Computed values

r2SCAN+rVV10 run on hydroxylated monoclinic HfO2(-111), with 2.3 terminal OH and 2.3 bridging OH per nm², surface O atom (bonded to H and Hf, and to Si of the adsorbate; 0.1 Å above the adsorbate-free surface's top heavy atom) beside reacted SiCl2 (split into ClSi (on Hf and O) and Cl (on Hf)), coverage 0.76 per nm² (remark: other products may be lower) finished: bond length d(O-H) = 0.96 Å, bond length d(O-Hf) = 2.23 Å, distance from surface O to the bonded Si atom of the adsorbate = 1.76 Å
rev-vdW-DF2 with HSE06 band edges run on tetragonal barium metatitanate (P4mm, tetragonal), Mo incorporated on the Ti sublattice, each chemical potential set to the energy per atom of the pure element (remark: the perfect host is probably unstable at 0 K; not checked against measurements) finished: defect formation enthalpy with the Fermi energy at midgap = 1.94 eV, preferred defect charge q with the electron chemical potential at mid-gap = 2 e
r2SCAN run on polar orthorhombic (Pca21) ZrO2 with Si on 6.25% of the cation sites, (111) film at -1% biaxial strain, one quasi-random Zr30Si2O64 cell (remark: not checked against measurements) finished: a-axis lattice parameter = 5.299 Å, b lattice parameter = 5.044 Å, c lattice parameter = 5.061 Å
rev-vdW-DF2 run on the reaction SiHOC(CH3)(CHC(CH3)(O))* → acac* + SiH* on Co/Si-terminated CoSi(100), acac: acetylacetonate (remark: this method missed its lab check; the barrier may be too low, as DFT didn't follow the whole path) finished: activation energy from the adsorbed reactant = 1.08 eV